First-principles data

rhombohedral graphite (carbon) (R-3m), substitutional B dopant, 1 of 32 replaced by MACE-MPA-0 (machine-learned potential) (remark: doubtful: it includes the strain energy of another functional's geometry) => substitution energy E<sub>sub</sub> 0.63 eV
Mn<sub>2</sub>CoAu(110) surface (P4/mmm), d<sub>slab</sub> = 4.2 Å by GGA-PBEsol (remark: not the ground state) => mean NN distance 2.459 angstrom, extent of the slab's atomic coordinates along the surface normal 2.106 angstrom, minimum distance between any two atoms 2.374 angstrom
BN (F-43m), (110) surface, 6.4 Å film by GGA-PBE => mean NN distance 1.513 angstrom, extent of the slab's atomic coordinates along the surface normal 5.128 angstrom, minimum distance between any two atoms 1.459 angstrom
InGa<sub>4</sub>P<sub>5</sub>(11-20) surface (R3m), d<sub>slab</sub> = 5.9 Å by LAK (remark: doubtful: it includes the strain energy of another functional's geometry) => surface energy σ 0.87 J m-2
GeBi3SbSe7 (P3m1), neutral Sb interstitial, 36-atom cell by r²SCAN+rVV10 => largest atomic shift in the host crystal 0.787 angstrom
alpha-CeIr<sub>2</sub>Si<sub>2</sub>(100) surface, d<sub>slab</sub> = 4.1 Å by GGA-PBEsol => work function Φ 4.45 eV
iron(II) oxide (Fm-3m) by GGA-PBE => a-axis lattice constant 4.310 angstrom, density 5.960 g/cm^3, mean NN distance 2.155 angstrom, mean Fe–neighbor distance (6 nearest neighbors) 2.155 angstrom; vs measured: a = 4.29 Å (cubic), density = 5.7 g/cm³ (wüstite, NaCl type, iron-deficient Fe1-xO)
WSSe (P3m1), As substitutional on S (site 1 of 4), 1 of 16 replaced by WC (remark: doubtful: it includes the strain energy of another functional's geometry) => substitution energy E<sub>sub</sub> 1.87 eV
PdSb2 (Pa-3), (001) surface, 12.9 Å film by GGA-PBEsol => surface energy σ 0.72 J m-2
Hf2N2O (C2/c) by GGA-PBEsol => atomic volume 12.2 Å³/atom
Cu2Sb-type manganese aluminum germanide(100) surface, d<sub>slab</sub> = 9.6 Å by GGA-PBEsol => surface energy σ 1.65 J m-2
Sn3GeO8 (Pmmm), neutral Sn vacancy (site 3 of 3), 24-atom cell by GGA-PBEsol => total spin moment m<sub>s</sub> of the cell 3.963 Bohr magnetons, largest atomic spin magnetic moment 0.469 Bohr magnetons
FeW<sub>3</sub>Co<sub>2</sub>Ni<sub>2</sub> (Cmm2) by DFT-LDA => formation energy per atom 0.00 eV per atom
BiSbSeTe<sub>2</sub>, atomically thin sheet by SCAN => formation energy per atom -0.17 eV per atom
PtPd (C2/m) by GGA-PBE => a-axis lattice constant 9.255 angstrom, lattice parameter b 2.790 angstrom, c-axis lattice parameter 4.847 angstrom, density 16.25 g/cm^3, mean NN distance 2.773 angstrom, lattice angle β of the conventional cell 100.0 degrees
rock-salt ZnO (Fm-3m) by GGA-PBE => a-axis lattice constant 4.338 angstrom, density 6.619 g/cm^3, mean NN distance 2.169 angstrom, mean Zn–neighbor distance (6 nearest neighbors) 2.169 angstrom; vs measured: a = 4.275 Å (rocksalt, powder, 298 K, quenched to 1 bar, X-ray diffraction), density = 6.91 g/cm³ (rock salt)
Mg<sub>3</sub>Zn<sub>3</sub>TeSe<sub>5</sub> (P31m), Sb substitutional on Se (next to 1 Mg and 3 Zn), Sb doping level: 6.67% by GGA-PBEsol => calculated largest spacing between adjacent energy levels near the Fermi level 1.215 eV, calculated energy gap between occupied and unoccupied states 0.000 eV
AlVC<sub>2</sub> (P6<sub>3</sub>mc) by GGA-PBEsol => formation energy per atom 0.16 eV per atom
Li2PbMgP2O8 (P-3) by revPBE+D3(BJ) => calculated largest spacing between adjacent energy levels near the Fermi level 4.906 eV, calculated energy gap between occupied and unoccupied states 4.906 eV
Ti3CN2 (C2/m) by GGA-PBEsol => density of electronic states g(E) within roughly 0.4 eV on either side of the Fermi level 0.343 states/eV per atom
palladium monosilicide (P2<sub>1</sub>3), Ga substitutional on Si, 1 of 16 replaced by revTPSS (remark: doubtful: it includes the strain energy of another functional's geometry) => substitution energy E<sub>sub</sub> -0.71 eV
magnesium iodide, Cu substitutional on Mg in a sheet, 1 of 12 replaced by r²SCAN => work function Φ 6.05 eV
SbGa<sub>2</sub>P<sub>2</sub>As(100) surface (Imm2), d<sub>slab</sub> = 7.8 Å by GGA-PBE => work function Φ 4.87 eV
Al<sub>2</sub>B<sub>3</sub>N<sub>5</sub> (Cm), Si substitutional on B (site 2 of 3), Si doping level: 11.1% by AM05 => calculated largest spacing between adjacent energy levels near the Fermi level 2.500 eV, calculated energy gap between occupied and unoccupied states 0.000 eV
gray selenium, substitutional P dopant, P doping level: 3.7% by rev-vdW-DF2 => calculated energy gap between occupied and unoccupied states 0.000 eV
Zn2PI (P3m1) by PBE0@PBE => calculated bandgap 2.47 eV
monoclinic zirconia(010) surface, d<sub>slab</sub> = 10.4 Å by MACE-MPA-0 (machine-learned potential) => surface energy σ 2.12 J m-2; vs measured: ZrO2 (monoclinic, P21/c): mean surface energy = 3.4 J/m² (surface enthalpy, anhydrous surface, averaged over facets, calorimetry on nanoparticles)
3C-aluminum nitride(110) surface, d<sub>slab</sub> = 13.9 Å by GGA-PBE (remark: doubtful: it includes the strain energy of another functional's geometry) => surface energy σ 2.30 J m-2
ZrTiSi<sub>2</sub>(100) surface (Pmn2<sub>1</sub>), d<sub>slab</sub> = 7.4 Å by GGA-PBE => work function Φ 3.72 eV
InAlAsSb (R3m), Mg substitutional on In, 1 of 7 replaced by GGA-PBE (remark: doubtful) => c-axis lattice parameter 21.44 angstrom
CdZn<sub>3</sub>S<sub>2</sub>Se<sub>2</sub> (P3m1), neutral Zn vacancy defect (next to 4 Se), 32-atom host supercell, chemical potentials taken from the elemental phases by GGA-PBE => formation energy E<sub>f</sub> 3.24 eV
cubic strontium hafnate (Pm-3m), neutral O self-interstitial, 40 atoms per supercell by HSE => calculated largest spacing between adjacent energy levels near the Fermi level 3.059 eV, calculated energy gap between occupied and unoccupied states 1.603 eV, total spin moment m<sub>s</sub> of the cell 2 Bohr magnetons, largest atomic spin magnetic moment 1.183 Bohr magnetons; vs measured: undoped SrHfO3 (cubic perovskite, Pm-3m): band gap = 6.1 eV